DFT results

r2SCAN + one-dimensional multiphonon theory with HSE06 coupling predicts that the Mg-H pair (Mg_Al–Hᵢ) in aluminum nitride (net spin 0 μB at charge 0 and 1 μB at charge -1, in a metastable form at charge -1) (remark: one charge is never the lowest (negative U); one vibration describes it poorly; from an extrapolated curve; such values missed their lab check badly, and real capture can be far faster) has a direct multiphonon electron capture cross-section at 300 K, charge state 0 of 5.2e-21 cm². HSE06 + one-dimensional multiphonon theory gives Ga on Zn's site next to a vacancy of O in wurtzite ZnO [P63mc] (net spin 0 μB at charge +3 and 1 μB at charge +2, in a metastable form at charge +2) (remark: one charge is never the lowest (negative U); the pair isn't bound at some charges; other routes probably dominate; the repulsion is overstated; such values missed their lab check badly, and real capture can be far faster) a hole capture cross-section σ_p at 300 K via direct multiphonon emission, defect charge q = +2 before capture of 1.3e-24 cm², a hole capture cross-section σ_p at 450 K via direct multiphonon emission, defect charge q = +2 before capture of 1.2e-23 cm² and a nonradiative hole capture coefficient at 300 K, direct multiphonon emission, for a centre initially in charge state +2 of 1.2e-17 cm³/s. r2SCAN + one-dimensional multiphonon theory with HSE06 coupling gives Cr at the Zn position in zinc-blende ZnS [#216] (net spin 3 μB at charge +1 and 4 μB at charge 0) (remark: from an extrapolated curve; such values missed their lab check badly, and real capture can be far faster) a hole capture cross-section σ_p at 300 K via direct multiphonon emission, defect charge q = 0 before capture of 3.2e-16 cm². HSE06 + one-dimensional multiphonon theory predicts that the Ge-vacancy pair (Ge_Si–V_Si) in 4H-silicon carbide (on the quasi-cubic site of Si and the quasi-cubic site of Si, net spin 2 μB at charge -2 and 1 μB at charge -3) (remark: the spin is unsure; the pair isn't bound at some charges; the carrier changes its orbital on the way; from an extrapolated curve; such values missed their lab check badly, and real capture can be far faster) has a direct multiphonon electron capture cross-section at 300 K, charge state -2 of 8.5e-21 cm², a direct multiphonon electron capture cross-section at 150 K, charge state -2 of 7.5e-22 cm², a direct multiphonon electron capture cross-section at 450 K, charge state -2 of 2.5e-20 cm², a C_n (300 K, direct multiphonon capture, defect charge q = -2 before capture) of 1.7e-13 cm³/s and an apparent activation energy for thermally activated electron capture, from σ_n(T) near 300 K, capture at charge -2 of 0.08 eV. DD-r2SCAN + one-dimensional multiphonon theory with HSE06 coupling predicts that Mn at the Y position in C-type yttrium oxide (on the Y site with 6 O neighbours at a mean 2.28 Å, net spin 3 μB at charge +1 and 4 μB at charge 0) (remark: the carrier changes its orbital on the way; the host also self-traps holes; such values missed their lab check badly, and real capture can be far faster) has a hole capture cross-section σ_p at 300 K via direct multiphonon emission, defect charge q = 0 before capture of 4.4e-18 cm². DD-r2SCAN + one-dimensional multiphonon theory with HSE06 coupling predicts that Ti on Sn's site in rutile SnO2 [P42/mnm] (net spin 1 μB at charge +1 and 0 μB at charge 0) (remark: from an extrapolated curve; near or past the s-wave limit, so it only shows fast capture; such values missed their lab check badly, and real capture can be far faster) has a hole capture cross-section σ_p at 300 K via direct multiphonon emission, defect charge q = 0 before capture of 4.2e-14 cm². HISS + one-dimensional multiphonon theory with HSE06 coupling predicts that Co on La's site in hexagonal La2O3 [P-3m1] (net spin 4 μB at charge 0 and 3 μB at charge -1) (remark: the host also self-traps holes; from an extrapolated curve; other routes probably dominate; such values missed their lab check badly, and real capture can be far faster) has a hole capture cross-section σ_p at 300 K via direct multiphonon emission, defect charge q = -1 before capture of 2.9e-17 cm². DD-r2SCAN + one-dimensional multiphonon theory with HSE06 coupling gives Nb at the Ga position in gallium phosphide (net spin 2 μB at charge 0 and 1 μB at charge -1) (remark: the spin is unsure; from an extrapolated curve; such values missed their lab check badly, and real capture can be far faster) a direct multiphonon electron capture cross-section at 300 K, charge state 0 of 2.1e-15 cm². r2SCAN + one-dimensional multiphonon theory with HSE06 coupling gives Mn at the In position in bixbyite indium oxide (on the In site with 6 O neighbours at a mean 2.18 Å, net spin 3 μB at charge +1 and 4 μB at charge 0, in a metastable form at charge 0) (remark: one charge would lose its carrier to a band; the host also self-traps holes; such values missed their lab check badly, and real capture can be far faster) a hole capture cross-section σ_p at 300 K via direct multiphonon emission, defect charge q = 0 before capture of 3.4e-17 cm². HSE06 + one-dimensional multiphonon theory predicts that the C-vacancy pair (C_O–V_O) in alpha-alumina (net spin 0 μB at charge +2 and 1 μB at charge +1, in a metastable form at charge +1) (remark: it has rearranged away from the named sites; a lower electronic state was found; the carrier changes its orbital on the way; from an extrapolated curve; such values missed their lab check badly, and real capture can be far faster) has a hole capture cross-section σ_p at 300 K via direct multiphonon emission, defect charge q = +1 before capture of 2e-21 cm², a hole capture cross-section σ_p at 150 K via direct multiphonon emission, defect charge q = +1 before capture of 1.4e-22 cm², a hole capture cross-section σ_p at 450 K via direct multiphonon emission, defect charge q = +1 before capture of 1.1e-20 cm², a nonradiative hole capture coefficient at 300 K, direct multiphonon emission, for a centre initially in charge state +1 of 1.6e-14 cm³/s and a thermal activation energy of σ_p near 300 K, hole capture by the defect in charge state +1 of 0.11 eV. HISS + one-dimensional multiphonon theory with HSE06 coupling gives N on O's site next to Ta on Hf's site in monoclinic HfO2 [P21/c] (on the O site with 4 Hf neighbours at a mean 2.20 Å, net spin 0 μB at charge 0 and 1 μB at charge -1) (remark: from an extrapolated curve; near or past the s-wave limit, so it only shows fast capture; such values missed their lab check badly, and real capture can be far faster) a direct multiphonon electron capture cross-section at 300 K, charge state 0 of 5.4e-14 cm². r2SCAN + one-dimensional multiphonon theory with HSE06 coupling gives the Hf-vacancy pair (Hf_Ga–V_O) in beta-gallium oxide (on the Ga site with 6 O neighbours at a mean 2.00 Å and the O site with 4 Ga neighbours at a mean 2.01 Å, net spin 1 μB at charge +2 and 0 μB at charge +1, in a metastable form at charge +2 and +1) (remark: one charge is never the lowest (negative U); the pair isn't bound at some charges; the host also self-traps holes; the repulsion is overstated; such values missed their lab check badly, and real capture can be far faster) a hole capture cross-section σ_p at 300 K via direct multiphonon emission, defect charge q = +1 before capture of 4.1e-21 cm². HISS + one-dimensional multiphonon theory with HSE06 coupling gives the P-vacancy pair (P_N–V_N) in gallium nitride (net spin 1 μB at charge 0 and 0 μB at charge -1) (remark: depends on where the coupling is taken; such values missed their lab check badly, and real capture can be far faster) a direct multiphonon electron capture cross-section at 300 K, charge state 0 of 1.2e-15 cm². DD-r2SCAN + one-dimensional multiphonon theory with HSE06 coupling gives vanadium at the Ti position in rutile (titanium dioxide) (net spin 1 μB at charge 0 and 2 μB at charge -1) (remark: depends on the cell's size; from an extrapolated curve; such values missed their lab check badly, and real capture can be far faster) a direct multiphonon electron capture cross-section at 300 K, charge state 0 of 6.8e-16 cm². HSE06 + one-dimensional multiphonon theory predicts that O at the F position in calcium fluoride [#225] (net spin 1 μB at charge 0 and 0 μB at charge -1) (remark: from an extrapolated curve; other routes probably dominate; such values missed their lab check badly, and real capture can be far faster) has a hole capture cross-section σ_p at 300 K via direct multiphonon emission, defect charge q = -1 before capture of 3.9e-22 cm², a hole capture cross-section σ_p at 150 K via direct multiphonon emission, defect charge q = -1 before capture of 1.8e-23 cm², a hole capture cross-section σ_p at 450 K via direct multiphonon emission, defect charge q = -1 before capture of 8.2e-21 cm², a nonradiative hole capture coefficient at 300 K, direct multiphonon emission, for a centre initially in charge state -1 of 2.5e-15 cm³/s and a thermal activation energy of σ_p near 300 K, hole capture by the defect in charge state -1 of 0.18 eV. HISS + one-dimensional multiphonon theory with HSE06 coupling gives the Au-O pair (Au_Si–Oᵢ) in silicon (net spin 1 μB at charge 0 and 0 μB at charge -1) (remark: other routes probably dominate; such values missed their lab check badly, and real capture can be far faster) a direct multiphonon electron capture cross-section at 300 K, charge state 0 of 1e-20 cm². DD-r2SCAN + one-dimensional multiphonon theory with HSE06 coupling gives the C-Hf pair (C_Si–Hf_Si) in beta-silicon nitride [#176] (net spin 1 μB at charge -1 and 0 μB at charge -2) (remark: it has rearranged away from the named sites; the carrier changes its orbital on the way; one vibration describes it poorly; from an extrapolated curve; other routes probably dominate; such values missed their lab check badly, and real capture can be far faster) a hole capture cross-section σ_p at 300 K via direct multiphonon emission, defect charge q = -2 before capture of 7.4e-16 cm². HISS + one-dimensional multiphonon theory with HSE06 coupling gives S at the O position in HZO [#7] (on the O site with 2 Hf + 1 Zr neighbours at a mean 2.11 Å, net spin 1 μB at charge +1 and 0 μB at charge 0) (remark: one charge is never the lowest (negative U); the host also self-traps holes; such values missed their lab check badly, and real capture can be far faster) a hole capture cross-section σ_p at 300 K via direct multiphonon emission, defect charge q = 0 before capture of 3.7e-18 cm². DD-r2SCAN + one-dimensional multiphonon theory with HSE06 coupling predicts that Mn on Si's site in Si2N2O [Cmc21] (net spin 3 μB at charge 0 and 4 μB at charge -1) (remark: other routes probably dominate; such values missed their lab check badly, and real capture can be far faster) has a hole capture cross-section σ_p at 300 K via direct multiphonon emission, defect charge q = -1 before capture of 1.6e-18 cm². HSE06 + one-dimensional multiphonon theory predicts that a Mo interstitial in gallium arsenide (net spin 2 μB at charge +2 and 1 μB at charge +1) (remark: from an extrapolated curve; such values missed their lab check badly, and real capture can be far faster) has a hole capture cross-section σ_p at 300 K via direct multiphonon emission, defect charge q = +1 before capture of 2.6e-16 cm², a hole capture cross-section σ_p at 150 K via direct multiphonon emission, defect charge q = +1 before capture of 3.4e-17 cm², a hole capture cross-section σ_p at 450 K via direct multiphonon emission, defect charge q = +1 before capture of 6.3e-16 cm², a nonradiative hole capture coefficient at 300 K, direct multiphonon emission, for a centre initially in charge state +1 of 4.1e-09 cm³/s and a thermal activation energy of σ_p near 300 K, hole capture by the defect in charge state +1 of 0.07 eV. DD-r2SCAN + one-dimensional multiphonon theory with HSE06 coupling predicts that the N-Si pair (N_O–Si_Ga) in IGZO [#10] (with its cations ordered, on the O site with 2 Ga + 2 Zn neighbours at a mean 2.03 Å, net spin 1 μB at charge +3 and 0 μB at charge +2) (remark: the pair isn't bound at some charges; the carrier changes its orbital on the way; from an extrapolated curve; the repulsion is overstated; such values missed their lab check badly, and real capture can be far faster) has a hole capture cross-section σ_p at 300 K via direct multiphonon emission, defect charge q = +2 before capture of 4.9e-21 cm². r2SCAN + one-dimensional multiphonon theory with HSE06 coupling gives Ir at the Zr position in baddeleyite (zirconia) (net spin 1 μB at charge -4 and 0 μB at charge -5) (remark: it has rearranged away from the named sites; one charge is never the lowest (negative U); other routes probably dominate; the repulsion is overstated; such values missed their lab check badly, and real capture can be far faster) a direct multiphonon electron capture cross-section at 300 K, charge state -4 of 2e-23 cm². r2SCAN + one-dimensional multiphonon theory with HSE06 coupling predicts that Cr on In's site in zinc-blende InP [F-43m] (net spin 2 μB at charge +1 and 3 μB at charge 0) (remark: may be a broken-symmetry spin state; from an extrapolated curve; other routes probably dominate; such values missed their lab check badly, and real capture can be far faster) has a direct multiphonon electron capture cross-section at 300 K, charge state +1 of 2.3e-20 cm². HISS + one-dimensional multiphonon theory with HSE06 coupling gives the N self-interstitial in boron nitride [#216] (net spin 2 μB at charge +1 and 1 μB at charge 0) (remark: such values missed their lab check badly, and real capture can be far faster) a hole capture cross-section σ_p at 300 K via direct multiphonon emission, defect charge q = 0 before capture of 9.3e-19 cm².